DFT results

- Si(100)-(2×1), with one H on each dimer atom, after adsorbing 2.5 HF per nm², reaction HF(g) → HF(surface, split or whole), 1.18 nm² cell: r2SCAN+rVV10 (remark: this method missed its lab check on metals; a rebuilt layer, which a real surface needn't reach) mean reaction energy (from 1.7 per nm² up to this coverage) -1.36 eV